- ordered Na0.5Li0.5TaO3 [R3]: GGA-PBE (remark: doubtful) hole mass (harmonic mean over directions) 2.241 m_e
- SrCaZnWO6 [Pc]: DFT-LDA hole mass (harmonic mean over directions) 0.864 m_e, energy of mixing from Sr2ZnWO6 and Ca2ZnWO6 in the P21/c structure 10.48 meV/atom
- Zn4Zr2SiGeN8 [P1]: GGA-PBE (remark: doubtful) hole mass (harmonic mean over directions) 2.966 m_e
- CaFCl [P3m1], two-dimensional (2D) nanosheet, 1 layer thick: LDA (VWN) hole mass (harmonic mean over directions) 1.428 m_e